Simulation summary

amorphous InGaZnO4 with a low mass density of 5.24 g cm⁻³, In atom (bonded to 5 O; 3.41 Å from the defect) at interstitial H (charge -1; as H on metal; nearest metals Ga at 1.6 Å, In at 2.7 Å, Ga at 2.7 Å, Ga at 2.9 Å and Zn at 2.9 Å) by r²SCAN (remark: not checked against measurements; a learned potential made the glass; usually not the lowest form at this charge; without the cell's charged background, about 0.2 eV higher per unit of positive charge; with the core hole its sign may differ) => In 1s binding energy shift without final-state effects, relative to the In average in the defect-free film 0.01 eV, initial-state In 1s core-level binding energy shift relative to the same atom in the defect-free structure -0.13 eV